DFT results

compound, symmetry, case, theory, remark, result
monoclinic HfO2, P21/c, interstitial H, DD-RSH-CAM, -, "distance from the H atom to its nearest neighbour, O (charge +1) 0.97 Å; distance from the H atom to its nearest neighbour, Hf (charge -1) 2.00 Å"
"GaN (wurtzite), Si content 18.8% of cation sites, compensating cation vacancies 6.25% of cation sites", -, "stress-free, one quasi-random Ga36Si9N48 cell, uniform polarization reversal through the layered hexagonal structure", r²SCAN, the same calculation in r2SCAN+rVV10 missed its lab check; real films switch at far lower fields, intrinsic coercive field from the path's steepest slope (forward) 41.4 MV/cm; intrinsic coercive field from the path's steepest slope (backward) 45.1 MV/cm
W, -, "diffusion of tungsten-site zinc via tungsten vacancies, path: the lowest for long-range travel", r²SCAN, the same calculation in PBEsol missed its lab check, migration volume (positive if pressure raises the barrier) 1.1 Å³; slope of the migration barrier with tensile biaxial strain in the (110) plane (minimum over orientations) -82 meV/%; slope of the migration barrier with tensile biaxial strain in the (110) plane (maximum over orientations) 35 meV/%; slope of the migration barrier with tensile strain under uniaxial stress along [100] (minimum over orientations) -12 meV/%; slope of the migration barrier with tensile strain under uniaxial stress along [100] (maximum over orientations) -7 meV/%
C, Fd-3m, "B on C's site next to a vacancy of C, charge 0, spin 1/2, about Cs symmetry, nucleus: C with 4 C at 1.53 to 1.55 Å, 2.43 Å from the atom with the most spin, mean of 2 alike", r²SCAN on HSE06 geometries, may be spin-contaminated; in a test radical the isotropic part was over 25% off the all-electron value, isotropic ¹³C hyperfine coupling a 28.9 MHz; axial ¹³C hyperfine coupling b (A∥ = a + 2b) 4.35 MHz
reaction [Pb(H2O)6]²⁺ + C3H3N2⁻ ⇌ [Pb(C3H4N2)(OH)(H2O)2]⁺ + 3 H2O in aqueous solution, -, "ligand, in any protonation state: imidazole", ωB97M-V/SMD//B3LYP-D4 with 12 explicit outer waters, this method missed its lab check; the method's mean absolute error on like measurements is 1.8 log units, log10 of the binding constant at 25 °C 10.9; standard Gibbs energy of reaction at 25 °C -62.4 kJ/mol
In-Zn-O in the amorphous phase (In:Zn at. ratio 1:2), -, "O atom (bonded to 2 In and 2 Zn; 2.49 Å from the defect) at an O vacancy holding two H (charge 0; as two H on metals; the missing O was bonded to 4 In; nearest metals In at 2.3 Å, In at 2.6 Å, In at 2.6 Å, In at 2.8 Å and Zn at 3.0 Å)", HSE06 on r²SCAN geometries, such values missed their lab check; a learned potential made the glass, quadrupole coupling C_Q of ¹⁷O 2.95 MHz
"H/GaN(0001) (adsorbed H outside the reacting site, 1 Al atom in the nearest like top-layer site not bonded to it)", -, "reaction NH2* + H* → NH3(g) (recombinative desorption) at two neighbouring top atoms (Ga-NH2 and Ga-H), H on three top atoms in four, 1.05 nm² cell", transition-state theory on RPBE//r²SCAN+rVV10, r2SCAN+rVV10 missed its lab check on barriers; the products lie above the transition state; the surface rearranged as it relaxed, "log10 of the rate constant of crossing the barrier in s⁻¹ (from the start of the path, 700 °C) 6.6; log10 of the rate constant of crossing the barrier in s⁻¹ (from the start of the path, 900 °C) 7.8; log10 of the rate constant of crossing the barrier in s⁻¹ (from the start of the path, 1100 °C) 8.7"
zinc indium gallium oxide ZnInGaO4, #160, "iron-on-indium substitution, ordered model, neutral, 5 unpaired electrons, 1e20 defects/cm³", HSE06 (partly with r²SCAN force constants) + T-matrix and Boltzmann transport, "the same calculation in r2SCAN missed its lab check; leaves out scattering by the defect's spin or reorientation; the real, disordered material conducts heat much less well", mean phonon-defect scattering rate from the force-constant change alone (0.5 THz) 0.0022 ns⁻¹; mean phonon-defect scattering rate from the force-constant change alone (1 THz) 0.035 ns⁻¹; mean phonon-defect scattering rate from the force-constant change alone (1.5 THz) 0.18 ns⁻¹; mean phonon-defect scattering rate from the force-constant change alone (2 THz) 0.54 ns⁻¹; mean phonon-defect scattering rate from the force-constant change alone (3 THz) 14 ns⁻¹; mean phonon-defect scattering rate from the force-constant change alone (4 THz) 24 ns⁻¹
dimerized Si(100)-(2×1) slab with one Si–NH2 and one Si–H bond per dimer (all Si–NH2 on the same side of the row), -, "band of the symmetric N-H stretch of NH2 bonded to Si (4 modes per cell) at the reacting site before the step N-H* + HfCl4 → N-HfCl3* + HCl, 1.2 nm² cell", GGA-PBEsol, -, mean length of the stretching bonds 1.024 Å
tantalum boride TaB2, #191, "interstitial hydrogen diffusion, no tunneling, in the slowest direction, along [001]", r²SCAN + harmonic transition-state theory, "not checked against measurements; the real crystal is probably full of vacancies, unlike this ideal one; most of the impurity would be trapped at vacancies, so a measured diffusivity would be lower", log10 of the diffusivity in m²/s (100 °C) -21.7; log10 of the diffusivity in m²/s (400 °C) -14.5; log10 of the diffusivity in m²/s (800 °C) -11.3; activation energy of diffusion (Arrhenius slope at 400 °C) 1.18 eV; log10 of the diffusion prefactor D0 in m²/s (400 °C) -5.7
gas-phase dissociation GeMe3(SiCl3) → GeMe3 + SiCl3, -, -, B2GP-PLYP-D3(BJ)//ωB97X-D3(BJ), not checked against measurements, bond dissociation energy at 0 K 3.40 eV
free-standing 2H-MoS2 monolayer with Re at the S site, -, -, r²SCAN+rVV10, "a lower bound, as the guest's own compounds aren't counted; not checked against measurements", "formation energy when neutral (Mo-rich, with Re from hcp Re) 4.83 eV; formation energy when neutral (S-rich, with Re from hcp Re) 6.22 eV"
the aqueous cleavage of the Sc-O bond of ScF2(H2O)-OSc(OH)2(H2O) (a cluster model of Sc2O3) by water, -, "3 further explicit waters, in pure water, hydrolysis", ωB97M-V/C-PCM//B3LYP-D4, "this method missed its lab check; the metal has fewer neighbors than in many solids, so may react far more easily than its film; the metal may hold too few waters; ωB97M-V's barriers on metals are below measured ones; forms with a further bridge, which can be much lower, were left out", "Gibbs energy barrier at 25 °C (largest rise from the reactants or any minimum reached first) 60.0 kJ/mol; log10 of the Eyring rate per bond in s⁻¹ (25 °C, in pure water) 2.3"
"Pca2₁ ZrO2 with 12.5% Y on cation sites and compensating vacancies on 3.12% of O sites, dopants filling adjacent cation planes perpendicular to the b axis in turn", -, "stress-free, Zr28Y4O62 cell, uniform polarization reversal through the tetragonal structure", HSE06 on r²SCAN+rVV10 geometries, not checked against measurements; the polar phase is strongly distorted; includes an atom's hop to another site, switching barrier 13.6 meV per formula unit
beta-Si3N4, -, "boron interstitial defect, charge +1, no free-carrier scattering, 1e20 defects/cm³, 300 K, relaxation-time approximation", PBEsol (partly with r²SCAN force constants) + T-matrix and Boltzmann transport, the same calculation in r2SCAN missed its lab check on dopants that give free carriers; the defect's scattering is probably a little low; this method makes the pure crystal's conductivity far too high, phonon frequency (below which 50% of the heat is carried) 3.3 THz; phonon mean free path (below which 50% of the heat is carried) 240 nm
the reaction AlH2(Cp)* → AlH(Cp)* + H* on Al/Rh-terminated RhAl(110), -, -, r²SCAN+rVV10//rev-vdW-DF2, the same calculation in rev-vdW-DF2 missed its lab check, activation barrier from the adsorbed reactant 0.05 eV; energy of the transition state relative to the gas-phase reactant -3.76 eV
IrAl, Pm-3m, "randomly placed Al vacancies, 2.8 per 100 lattice sites, or 6% of the Al sites", GGA-PBEsol, -, "root-mean-square displacement of the atoms from their lattice sites 0.04 Å; largest principal strain against the perfect crystal at equal volume (in any cell, uncertain by up to 2 points) 0.1 %"
amorphous In-Ga-Zn-O (In:Ga:Zn = 10:1:1), -, "O atom (bonded to 3 In; 2.96 Å from the defect) at an O vacancy holding one H (charge -1; as H on metal; the missing O was bonded to 3 In; nearest metals In at 2.1 Å, In at 2.2 Å, In at 2.4 Å, Ga at 2.9 Å and In at 3.5 Å)", r²SCAN, "such values missed their lab check; a learned potential made the glass; it may ionize in a larger cell; metals trap two of the electrons, and in HSE06 such forms are almost never as stable as charge +1; includes a lasting rearrangement of the glass", quadrupole coupling C_Q of ¹⁷O 5.64 MHz; field-gradient asymmetry η 0.35
gaseous MoCpCl2⁻, -, "triplet, anion of: dichloro(cyclopentadienyl)molybdenum", B2GP-PLYP-D3(BJ)//ωB97X-D3(BJ), -, electronic energy of the quintet relative to the triplet 0.36 eV
the gas-phase dissociative electron attachment e⁻ + CF3CH2CF3 → CF3CH2 + CF3⁻, -, "parent molecule: 1,1,1,3,3,3-hexafluoropropane", B2GP-PLYP-D3(BJ)//ωB97X-D3(BJ), not checked against measurements, thermochemical threshold energy at 0 K 2.41 eV
α-cristobalite SiO2(101) with 4.9 single silanols per nm², -, "Ta atom (bonded to 5 F, and to O of the surface) of intact adsorbed TaF5, coverage 0.61 per nm²", HSE06 ΔSCF on r²SCAN+rVV10 geometries, "its lab check passed, but had no case like this; its calibration, in a metal, may not carry over; less sure, as electrons probably drifted into a level that the hole pulls down; less sure for a transition metal in a compound", "core-level Ta 4f7/2 binding energy (from the vacuum level of the adsorbate-free surface, calibrated to one measured line) 34.84 eV"
"TiN (100), bare", -, "reaction [C4H10N]* + Ru(tmm)(CO)3 → [C4H10N]Ru(tmm)(CO)2* + CO (Ru(tmm)(CO)3 = tricarbonyl(trimethylenemethane)ruthenium) at a full inhibitor layer of butylamine (bound by BuNH2 → C4H10N* + ½ H2; 5.6 per nm²), less one molecule per cell,, 1.78 nm² cell", r²SCAN+rVV10, a spectator ligand has slipped on or left its metal; an unconfirmed saddle, Bader charge of the reacting N atom at the transition state -1.13 e; Bader charge of the reacting Ru atom at the transition state 0.98 e; Bader charge of the reacting C atom at the transition state 1.15 e
an adlayer of PF3 on Al/Ni-terminated NiAl(110), -, 0.94 nm² cell, r²SCAN+rVV10//rev-vdW-DF2, not checked against measurements, mean adsorption energy per adsorbate (negative if bound) (1.1 per nm²) -1.39 eV; mean adsorption energy per adsorbate (negative if bound) (2.1 per nm²) -1.40 eV; mean adsorption energy per adsorbate (negative if bound) (3.2 per nm²) -1.41 eV; mean adsorption energy per adsorbate (negative if bound) (4.3 per nm²) -1.41 eV; mean adsorption energy per adsorbate (negative if bound) (5.3 per nm²) -1.21 eV
In-Ga-O in the amorphous phase (In:Ga at. ratio 1:1), -, hydroxyl's H at interstitial H (charge -1; with two electrons trapped on metals), r²SCAN, "such values missed their lab check, which had only other elements; a learned potential made the glass; some sites may ionize in a larger cell; some sites aren't minima in HSE06; most sites include a lasting rearrangement of the glass; most sites are probably less stable than at charge +1", size of the quadrupole coupling C_Q of ²H (mean over the 3 sites where its O is bonded to 1 In and 1 Ga) 0.247 MHz; size of the quadrupole coupling C_Q of ²H (mean over the 3 sites where its O is bonded to 1 In and 2 Ga) 0.213 MHz
bare α-Al2O3(0001), -, "surface Al atom (bonded to 6 O, and to Si of the adsorbate; 1.2 Å below the adsorbate-free surface's top heavy atom) beside reacted SiBr4 (split into Br3Si (on Al and O) and Br (on Al)), coverage 0.73 per nm²", r²SCAN ΔSCF on r²SCAN+rVV10 geometries, "its lab check passed, but had no case like this; its calibration, in a metal, may not carry over; other products may be lower", "core-level Al 2p3/2 binding energy (from the vacuum level of the adsorbate-free surface, calibrated to one measured line) 79.18 eV"
HfF4(100), -, "ligand transfer F* + SiCl4 → Cl* + SiFCl3, which hands Cl to a top Hf atom (originally bonded to 6 F), 1.52 nm² cell", r²SCAN+rVV10, -, Bader charge of the reacting Hf atom at the transition state 2.90 e; Bader charge of the reacting F atom at the transition state -0.81 e; Bader charge of the reacting Si atom at the transition state 3.01 e; Bader charge of the reacting Cl atom at the transition state -0.66 e
SiH2OC(CH3)(CHC(CH3)(O)) on the (111) surface of iridium, -, -, RPBE//rev-vdW-DF2, "the same calculation in rev-vdW-DF2 missed its lab check; a pose with a barely broken bond is lower; some starts fell apart, so it may be short-lived", "formation energy (against CH4(g), H2O(g), SiH4(g) and H2(g)) 5.43 eV"
CH3NH2* dissociation to CH3* and NH2* on the Si termination of ZrSi2(021) (c < a < b setting), -, -, rev-vdW-DF2, this method missed its lab check, activation barrier from the adsorbed reactant 1.47 eV; energy of the transition state relative to the gas-phase reactant 0.39 eV
CH3N(CH3)CH2CHCH2 adsorbed on the Ni/Si-terminated NiSi(111) surface, -, -, detailed balance with unit sticking on r²SCAN+rVV10//rev-vdW-DF2, the same calculation in rev-vdW-DF2 missed its lab check on binding energies, log10 of the desorption rate constant in s⁻¹ (200 °C) -7.9; log10 of the desorption rate constant in s⁻¹ (300 °C) -3.0; log10 of the desorption rate constant in s⁻¹ (400 °C) 0.4
amorphous In-Ga-Zn-O (In:Ga:Zn = 1:3:2), -, "O atom (neighbours Ga at 1.85 Å (which has 4 O), Ga at 1.88 Å (4 O), In at 2.12 Å (5 O); 3.12 Å from the defect) at an O vacancy (charge +2; the missing O was bonded to 1 In and 2 Ga; nearest metals Ga at 2.2 Å, In at 2.6 Å, Ga at 3.0 Å, Zn at 3.4 Å and In at 3.5 Å), 1 eV broadening, energy scale calibrated to ZnO's measured peak", LAK with a full core hole on r²SCAN geometries, not checked against measurements; a learned potential made the glass; includes a lasting rearrangement of the glass, peak cross-section of the O K-edge absorption (1st of 4 peaks) 0.98 Mb; peak cross-section of the O K-edge absorption (2nd of 4 peaks) 0.90 Mb; peak cross-section of the O K-edge absorption (3rd of 4 peaks) 0.86 Mb; peak cross-section of the O K-edge absorption (4th of 4 peaks) 0.44 Mb
gaseous HfCl2(NH2)2, -, name: diamidodichlorohafnium, ωB97M-V//ωB97X-D3(BJ), -, Hf 5d share of the extra electron's orbital in the relaxed anion 59 %; Hf 6s share of the extra electron's orbital in the relaxed anion 29 %; share of the extra electron's orbital in the relaxed anion that lies outside the free atoms' occupied shells 6 %; root-mean-square radius of the extra electron's orbital in the relaxed anion 1.9 Å
magnesium nickel boride MgNi3B2, #181, r2SCAN structure, GGA-PBEsol, -, ballistic conductance per area (across the (0001) plane) 0.232 ×10¹⁵ S/m²; ballistic conductance per area (across the (10-10) plane) 0.154 ×10¹⁵ S/m²; ballistic conductance per area (across the (11-20) plane) 0.157 ×10¹⁵ S/m²; ballistic conductance per area (across the (10-11) plane) 0.182 ×10¹⁵ S/m²